Simulation summary

| compound | symmetry | method | result |
|---|---|---|---|
| Sc2RhSn6 | Cmmm | r2SCAN | N(EF) with SOC 0.48 per eV per atom |
| triclinic Ni3Ir2Zn | P-1 | r2SCAN | N(EF) with SOC 0.97 per eV per atom; atomization energy per atom with SOC 4.71 eV/atom |
| tetragonal LaNiRhSnAs | P4/nmm | r2SCAN | N(EF) with SOC 0.74 per eV per atom |
| TaFeCoAl | F-43m | r2SCAN | N(EF) with SOC 0.26 per eV per atom; atomization energy per atom with SOC 5.47 eV/atom |
| cubic Ca2Au6Si | Fm-3m | r2SCAN | N(EF) with SOC 0.33 per eV per atom |
| tetragonal WPt6Cu | P4/mmm | r2SCAN | N(EF) with SOC 0.54 per eV per atom; atomization energy per atom with SOC 5.55 eV/atom |
| La2Ru2Sn2N | C2/m | r2SCAN | N(EF) with SOC 0.50 per eV per atom |
| rhombohedral Pd8Sb3 | R-3c | r2SCAN | N(EF) with SOC 0.35 per eV per atom |
| MgZr2Au | P4mm | r2SCAN | N(EF) with SOC 0.39 per eV per atom |
| cubic Zr3Au2Al | Fd-3m | r2SCAN | N(EF) with SOC 0.74 per eV per atom |
| tetragonal Ti2IrPtCu2In2 | P-4m2 | r2SCAN | N(EF) with SOC 0.63 per eV per atom |
| monoclinic BaPdPtBi2 | P21/m | r2SCAN+rVV10 | N(EF) with SOC 0.49 per eV per atom |
| hexagonal La5Sb3 | P63/mcm | r2SCAN+rVV10 | N(EF) with SOC 0.82 per eV per atom |
| monoclinic Zr4GeTe5 | C2/m | r2SCAN+rVV10 | N(EF) with SOC 0.41 per eV per atom |
| orthorhombic VIr3 | Pmmn | r2SCAN | N(EF) with SOC 0.58 per eV per atom; atomization energy per atom with SOC 6.45 eV/atom |
| monoclinic La4B4ICl4 | C2/m | r2SCAN+rVV10 | N(EF) with SOC 0.07 per eV per atom |
| orthorhombic Zr2IrPt | Pmc21 | r2SCAN | N(EF) with SOC 0.86 per eV per atom; atomization energy per atom with SOC 6.75 eV/atom |
| monoclinic SrAu4Ge2 | C2/m | r2SCAN | N(EF) with SOC 0.20 per eV per atom |
| tetragonal La2Ir4SnSb3 | P-4m2 | r2SCAN | N(EF) with SOC 0.59 per eV per atom |
| cubic TaCo4Ir | F-43m | r2SCAN | N(EF) with SOC 0.80 per eV per atom; atomization energy per atom with SOC 5.61 eV/atom |
| monoclinic Hf3Pd2Al4 | C2/m | r2SCAN | N(EF) with SOC 0.57 per eV per atom |
| orthorhombic Sn3Sb | C222 | r2SCAN+rVV10 | N(EF) with SOC 0.52 per eV per atom |
| Ca2Pd2Pt4P | I4/mmm | r2SCAN | N(EF) with SOC 0.47 per eV per atom |
| Sc2MgPt3 | P4/mmm | r2SCAN | N(EF) with SOC 0.43 per eV per atom; atomization energy per atom with SOC 5.35 eV/atom |